At the DFT (r2SCAN) level, Ag3Zn3Ga2 (C2/m) shows a computed band-gap energy of 0.00 eV.

According to hybrid DFT (HSE06), Rb₂S₂O₃·H₂O (C2/m) has a computed band-gap energy of 4.81 eV.

At the r2SCAN+rVV10 level, CsHfPS5 (P-1) shows a number of electrons in occupied 5p states per Cs atom of 6.0, a barycentre of the filled part of the Cs 5p band referenced to the valence band edge E_v of -7.24 eV, a number of electrons in occupied 5d states per Hf atom of 2.6, a number of electrons in occupied 3p states per P atom of 2.8, a number of electrons in occupied 3p states per S atom of 4.6 and a barycentre of the filled part of the S 3p band referenced to the valence band edge E_v of -2.04 eV.

According to DFT (r2SCAN), NaLiMoO₄ (Cmcm) has a mean Bader atomic volume of sodium of 8.2 Å3, a mean Bader atomic volume of lithium of 3.4 Å3, a mean Bader atomic volume of molybdenum of 11.1 Å3 and a mean Bader atomic volume of oxygen of 17.7 Å3.

At the r2SCAN+rVV10 shifted to the HSE06 gap level, C₁₆H₁₆ClNO₃ (P2₁) shows a refractive index at 589 nm for light polarized along b of 1.71, an index of refraction at 589 nm for light polarized 29° from the c-axis of 1.85 and an index of refraction at 44° to the a-axis for a wavelength of 589 nm of 2.24.

At the r2SCAN+rVV10 level, K₄AtBr₃ (Cmmm) shows an electron effective mass m_n* (density of states) of 0.35 m0, an effective DOS N_c (T = 300 K) of 5.2e+18 cm^-3, a spacing of the two lowest CBs of 1.19 eV, an effective mass (holes) of 1.7 m0, a density-of-states mass m_d* for holes of 4.4 m0 and a N_v at 300 K of 2.3e+20 cm^-3.

At the DFT (r2SCAN) level, Ni₄GaSn (Pmc2₁) shows a CIELAB lightness of 78, a CIELAB a* (+ red, − green) of 1, a b* (CIELAB color) of 11 and a C* value in CIELAB color space of 11.

At the r2SCAN+SOC level, CsMnHP₃O₁₀ (C2) shows a magnetic anisotropy constant K of 0.50 MJ/m³ and a magnetocrystalline energy of 0.73 meV per magnetic atom.

According to r2SCAN+rVV10, BiInS₂ (P2) has a number of electrons in occupied 6s states per Bi atom of 1.9, an occupied Bi 6s band centre relative to E_F of -10.68 eV, a number of electrons in occupied 6p states per Bi atom of 2.7, an occupied Bi 6p band centre relative to E_F of -2.63 eV, a number of electrons in occupied 5s states per In atom of 0.9 and an occupied In 5s band centre relative to E_F of -6.85 eV.

According to DFT (r2SCAN), the 121Sb Mössbauer effect in SrGaSbO (P6₃mc) has an isomer shift (IS) at the Sb site relative to InSb of 0.86 mm/s, a signed quadrupole coupling constant (QCC) of Sb of 5.89 mm/s, a Sb-site V_zz of -13.4 ×10²¹ V/m² and a Sb-site field-gradient asymmetry parameter of 0.00.

At the r2SCAN+U level, Li₄Cu₃Cr₃Sb₂O₁₆ (Cm) shows a Cu 3d projected DOS at the Fermi level (states/eV per Cu atom) of 0.25, a Cr 3d projected DOS at the Fermi level (states/eV per Cr atom) of 0.26, a Sb 5s projected DOS at the Fermi level (states/eV per Sb atom) of 0.002, a Sb 5p projected DOS at the Fermi level (states/eV per Sb atom) of 0.020 and an O 2p projected DOS at the Fermi level (states/eV per O atom) of 0.074.

According to DFT (r2SCAN), La₃Re₂O₁₀ (C2/m) has a valence-band hole effective mass at an angle of 18° to the reciprocal axis a* of 8.5 m0, a m*_h,b of 10 m0 and a valence-band hole effective mass at an angle of 18° to c of 42 m0.